substitutional B at the Si site near the interface between SiO2 and the polar faces of 4H-SiC, 1.5 Å into the amorphous SiO2 from interface 2, the C face, (000-1), of 4H-SiC against SiO2, at a site bonded to 1 C + 3 O by r²SCAN (remark: one site in one model; shallow levels aren't counted) -> stable charge state at the VBM of 4H-SiC 0.00 e, stable charge state at the CBM of 4H-SiC -1 e